formula; system; theory; remark; result
gallium zinc oxide (amorphous, 2 Ga per 1 Zn); "O atom (bonded to 2 Ga and 1 Zn; 2.85 Å from the defect) at an O vacancy holding one H (charge +1; as H on metal; the missing O was bonded to 3 Ga; nearest metals Ga at 1.8 Å, Ga at 1.9 Å, Ga at 2.8 Å, Ga at 3.5 Å and Ga at 3.7 Å)"; DFT (r2SCAN); "such values missed their lab check; a learned potential made the glass; includes a lasting rearrangement of the glass"; "NQCC C_Q for ¹⁷O 5.92 MHz; quadrupolar asymmetry parameter ηQ 0.57"
indium gallium oxide (amorphous, 3 In per 1 Ga); "O atom (bonded to 3 In; 2.57 Å from the defect) at an O vacancy holding two H (charge +2; as one H on metal and a hydroxyl; the missing O was bonded to 2 In and 2 Ga; nearest metals Ga at 1.8 Å, In at 2.4 Å, Ga at 2.4 Å, In at 2.4 Å and Ga at 3.4 Å)"; LAK on r²SCAN geometries; "such values missed their lab check; a learned potential made the glass"; NQCC C_Q for ¹⁷O 4.23 MHz